- Rh$_2$MnGe (P4/mmm): r2SCAN meta-GGA plasma frequency ω$_p$ 3.34 eV, Fermi velocity v$_F$ (rms) 4.20 ×10⁵ m/s, bulk resistivity × electron mean free path 20.0 ×10⁻¹⁶ Ω m², lowest Drude plasma frequency 2.61 eV, largest principal plasma frequency 4.45 eV, best-axis ρλ 11.7 ×10⁻¹⁶ Ω m²